1. RaNbO3 (space group No. 221): DFT (r2SCAN) polarised reflectance contrast ΔR at 633 nm 0 points
2. LiSrO (space group No. 129): DFT (r2SCAN) polarised reflectance contrast ΔR at 633 nm 20 points, CIELAB a* − b* 33
3. CaY2S3 (space group P-3m1): DFT (r2SCAN) polarised reflectance contrast ΔR at 633 nm 7 points, mean imaginary relative permittivity ε″ due to interband transitions in the 800–2500 nm range 13.5, volume-normalized absorption cross-section of a small spherical particle in water, averaged over λ = 700–1350 nm 7.8 μm² per μm³, volume-normalized absorption cross-section of a small spherical particle in water, averaged over λ = 400–700 nm 45.9 μm² per μm³
4. BaTa3O8 (space group Cmmm): DFT (r2SCAN) polarised reflectance contrast ΔR at 633 nm 5 points, mean imaginary relative permittivity ε″ due to interband transitions in the 800–2500 nm range 3.7, volume-normalized absorption cross-section of a small spherical particle in water, averaged over λ = 700–1350 nm 28.1 μm² per μm³, volume-normalized absorption cross-section of a small spherical particle in water, averaged over λ = 400–700 nm 1.2 μm² per μm³
5. Sn2S3 (space group No. 166): r2SCAN+rVV10 polarised reflectance contrast ΔR at 633 nm 18 points, mean imaginary relative permittivity ε″ due to interband transitions in the 800–2500 nm range 14.9, volume-normalized absorption cross-section of a small spherical particle in water, averaged over λ = 700–1350 nm 12.9 μm² per μm³, volume-normalized absorption cross-section of a small spherical particle in water, averaged over λ = 400–700 nm 6.4 μm² per μm³
6. Sr2LaO3 (space group I4/mmm): r2SCAN+rVV10 polarised reflectance contrast ΔR at 633 nm 9 points, mean imaginary relative permittivity ε″ due to interband transitions in the 800–2500 nm range 1.3, volume-normalized absorption cross-section of a small spherical particle in water, averaged over λ = 700–1350 nm 44.5 μm² per μm³, volume-normalized absorption cross-section of a small spherical particle in water, averaged over λ = 400–700 nm 13.0 μm² per μm³
7. half-Heusler MgAuSn (space group No. 216): DFT (r2SCAN) polarised reflectance contrast ΔR at 633 nm 0 points, CIELAB a* − b* 53
8. Na3W2O7 (space group Cmc21): r2SCAN+rVV10 polarised reflectance contrast ΔR at 633 nm 15 points
9. MgPd2Sn (space group No. 225): DFT (r2SCAN) polarised reflectance contrast ΔR at 633 nm 0 points
10. La2Sc3O7 (space group No. 12): DFT (r2SCAN) polarised reflectance contrast ΔR at 633 nm 8 points, mean imaginary relative permittivity ε″ due to interband transitions in the 800–2500 nm range 4.1, volume-normalized absorption cross-section of a small spherical particle in water, averaged over λ = 700–1350 nm 21.2 μm² per μm³, volume-normalized absorption cross-section of a small spherical particle in water, averaged over λ = 400–700 nm 2.9 μm² per μm³
11. Ga3GeO6 (space group No. 206): DFT (r2SCAN) polarised reflectance contrast ΔR at 633 nm 0 points, mean imaginary relative permittivity ε″ due to interband transitions in the 800–2500 nm range 0.5, volume-normalized absorption cross-section of a small spherical particle in water, averaged over λ = 700–1350 nm 3.8 μm² per μm³, volume-normalized absorption cross-section of a small spherical particle in water, averaged over λ = 400–700 nm 13.2 μm² per μm³
12. In6SnS8 (space group No. 225): r2SCAN+rVV10 polarised reflectance contrast ΔR at 633 nm 0 points, CIELAB a* − b* 54